formula & symmetry & theory & result \\
\hline
BaTeI & C2/m & r²SCAN & density ρ 5.41 g/cm3; ΔE vs. competing phases -14 meV per atom; crystal binding energy relative to isolated atoms 3.63 eV atom⁻¹ \\
AgGe₂SbTe₄ & P4/mmm, No. 123 & r2SCAN+rVV10 & density ρ 6.82 g/cm3; ΔE vs. competing phases 72 meV per atom; crystal binding energy relative to isolated atoms 3.03 eV atom⁻¹; DOS at the Fermi level 0.19 per eV per atom \\
potassium iridium selenide (KIrSe₂) & R3̄m, No. 166 & r²SCAN & net spin moment 0.00 Bohr magnetons per atom \\
Cs3Pt2Ge2I & Cmcm & r2SCAN+rVV10 & net spin moment 0.00 Bohr magnetons per atom \\
CaTe3 & I4/mmm & r2SCAN+rVV10 & net spin moment 0.00 Bohr magnetons per atom \\
Li2Ca3AgSb3 & Amm2 & r²SCAN & net spin moment 0.00 Bohr magnetons per atom \\
VOBrCl & C2, No. 5 & r2SCAN+rVV10 & calculated min. direct gap 1.47 eV \\
YSbBr₆ & R3, No. 146 & HSE06+D3 & formation energy per atom -1.35 eV atom⁻¹ \\
Pb₃SnSe₃I₂ & P3m1, No. 156 & r2SCAN+rVV10 & density ρ 6.98 g/cm3; ΔE vs. competing phases 25 meV per atom; crystal binding energy relative to isolated atoms 3.27 eV atom⁻¹ \\
gamma-LiAlSiO₄ & - & r²SCAN & net spin moment 0.00 Bohr magnetons per atom \\
RbAsCl₆ & R3̄, No. 148 & HSE & calculated min. direct gap 2.65 eV \\
Sr4CaAu2O8 & I4/mmm & HSE & calculated min. direct gap 2.93 eV; density ρ 6.90 g/cm3; ΔE vs. competing phases 43 meV per atom \\